| compound | space group | system | functional | result | measured |
|---|---|---|---|---|---|
| pyrochlore Bi2Sn2O7 | Fd-3m | - | HSE | theoretical least direct gap 4.21 eV; theoretical band gap with spin-orbit coupling 3.36 eV; theoretical least direct gap with spin-orbit coupling 3.68 eV | Bi2Sn2O7 (phase not stated): optical gap 2.75 eV (Tauc plot, hydrothermal powder, UV-vis diffuse reflectance) |
| Li7SbO6 | R3 | 121Sb Mössbauer spectrum | r²SCAN | isomer shift against InSb (Sb) 8.03 mm/s; quadrupole coupling (Sb) 0.53 mm/s; field gradient Vzz (Sb) -1.21 ×10²¹ V/m²; field gradient's asymmetry (Sb) 0.00 | - |
| Mg4Rh3Zn | I4/mmm | - | r²SCAN | states at the Fermi level 0.26 per eV per atom | - |
| SrAl5 | P6/mmm | - | r²SCAN | electrons per atom (filled shells, Al 3p) 2.3; band centre from the Fermi level (filled shells, Al 3p) -3.52 eV | - |
| PbMnIrO6 | P-31c | - | r²SCAN+U | sizes of spin moments (with spin-orbit coupling, Mn) 2.61 μB; sizes of spin moments (with spin-orbit coupling, Ir) 0.91 μB; sizes of spin moments (with spin-orbit coupling, O) 0.17 μB | - |
| K2ZnSnO4 | I-4 | - | r²SCAN | nearest neighbours (Sn–O) 1.96 Å; nearest neighbours (Zn–O) 1.97 Å; nearest neighbours (K–O) 2.66 Å | - |
| Na2Pb3CeSe6 | C2/m | - | r²SCAN+rVV10 | electron density of states mass 33 m_e; effective density of conduction states at 300 K 4.7e+21 per cm³; distance to the next conduction band 0.10 eV; hole mass 0.78 m_e; hole density of states mass 0.86 m_e; effective density of valence states at 300 K 2e+19 per cm³ | - |
| C14H14Cu2I2N4 | P-1 | - | r²SCAN+rVV10 | electron mass within layers 2.3 m_e; electron density of states mass 4.2 m_e; effective density of conduction states at 300 K 2.1e+20 per cm³; distance to the next conduction band 0.38 eV; hole mass 9.3 m_e; hole mass within layers 6.9 m_e | - |